DFT results

LAK gives cubic PbZrO₃ (Pm3̄m, #221) a lowest zone-center optical phonon frequency (negative if imaginary) of -129.9 cm⁻¹.
DFT (r2SCAN) predicts that rhombohedral CuAlTi₂O₆ (R3, #146) (-1.5% biaxial strain in the (0001) plane) has a lowest zone-center optical phonon frequency (negative if imaginary) of 96.55 cm⁻¹.
MACE-MPA-0 (machine-learned potential) gives rhombohedral GaBPAs (R3m, #160) a lowest zone-center optical phonon frequency (negative if imaginary) of 97.14 cm⁻¹.
PET-OMat-S+D3(BJ) (machine-learned potential) gives trigonal ZnGeN₂ (P3m1, #156) (+0.75% biaxial strain in the (0001) plane) a lowest zone-center optical phonon frequency (negative if imaginary) of 121.4 cm⁻¹.
PET-OMat-S (machine-learned potential) gives tetragonal Zr₄CAs₄ (I4/mmm, #139) (-1.2% biaxial strain in the (001) plane) a lowest zone-center optical phonon frequency (negative if imaginary) of 23.63 cm⁻¹.
MACE-MPA-0 (machine-learned potential) predicts that hexagonal LaIr₃Ge₂ (P6/mmm, #191) (+3% uniaxial strain along [1-100]) has a lowest zone-center optical phonon frequency (negative if imaginary) of 44.96 cm⁻¹.
GFN1-xTB (tight binding) predicts that rhombohedral SiGe (R3̄m, #166) (+0.5% biaxial strain in the (0001) plane) has a lowest zone-center optical phonon frequency (negative if imaginary) of 65.04 cm⁻¹.
PET-OMAD-S (machine-learned potential) gives trigonal TiO₂ (P3₂21, #154) (-0.8% biaxial strain in the (0001) plane) a lowest zone-center optical phonon frequency (negative if imaginary) of 25.44 cm⁻¹.
PET-OMat-S (machine-learned potential) gives rhombohedral CoNi₂Cu₂ (R3̄m, #166) a lowest zone-center optical phonon frequency (negative if imaginary) of 77.89 cm⁻¹.
MACE-MPA-0+D3(BJ) (machine-learned potential) predicts that tetragonal SrAl₂ZrO₆ (I4̄2m, #121) has a lowest zone-center optical phonon frequency (negative if imaginary) of -237.4 cm⁻¹.
MACE-MPA-0 (machine-learned potential) predicts that anatase-type SnO2 (I41/amd) (on the lattice of ZrO2) has a lowest zone-center optical phonon frequency (negative if imaginary) of 119.2 cm⁻¹.
DFT (PBE) predicts that rhombohedral MgSnN₂ (R3m, #160) has a lowest zone-center optical phonon frequency (negative if imaginary) of 122.7 cm⁻¹.
DFT (PBEsol) predicts that tetragonal CoRuAl₂ (P4/mmm, #123) (+1.5% uniaxial strain along [001]) has a lowest zone-center optical phonon frequency (negative if imaginary) of 180.7 cm⁻¹.
DFT (PBEsol) gives cubic Na₃SbSe₄ (+1% biaxial strain in the (001) plane) a lowest zone-center optical phonon frequency (negative if imaginary) of 56.69 cm⁻¹.
SevenNet-l3i5 (machine-learned potential) gives CrHfCN (R3m) (remark: not the ground state) a lowest zone-center optical phonon frequency (negative if imaginary) of 118.7 cm⁻¹.
rev-vdW-DF2 gives moncheite (PtTe₂) a lowest zone-center optical phonon frequency (negative if imaginary) of 106.9 cm⁻¹.
Experimentally, unstrained HfO2 (phase not stated) has an electronic permittivity of 4 (from refractive index squared). DFT (PBEsol) predicts that t-HfO₂ (+1.5% uniaxial strain along [001]) has a lowest zone-center optical phonon frequency (negative if imaginary) of 78.32 cm⁻¹ and a mean electronic dielectric constant ε_∞ of 5.104.
GFN1-xTB (tight binding) predicts that monoclinic Ge₃Si₂C (Cm, #8) has a lowest zone-center optical phonon frequency (negative if imaginary) of -39.87 cm⁻¹.
PET-OMAD-S (machine-learned potential) gives YScGaN3 (P3m1) a lowest zone-center optical phonon frequency (negative if imaginary) of 93.95 cm⁻¹.
PET-OMAD-S+D3(BJ) (machine-learned potential) predicts that monoclinic HfPtS₂Se₂ (Pm, #6) (+4.5% shear strain between [010] and [100]) has a lowest zone-center optical phonon frequency (negative if imaginary) of 76.74 cm⁻¹.
PET-MAD-S 1.6 (machine-learned potential) predicts that Ga3Al2N2Sb3 (Imm2) has a lowest zone-center optical phonon frequency (negative if imaginary) of 57.80 cm⁻¹.
DFT (PBE) predicts that a nanosheet of PbSe has a lowest zone-center optical phonon frequency (negative if imaginary) of 133.3 cm⁻¹.
MACE-MPA-0 (machine-learned potential) gives orthorhombic CoPtGeSi (Pmn2₁, #31) a lowest zone-center optical phonon frequency (negative if imaginary) of 65.67 cm⁻¹.
DFT (PBEsol) gives trigonal GaAlAsSb (P3m1, #156) a lowest zone-center optical phonon frequency (negative if imaginary) of 47.40 cm⁻¹.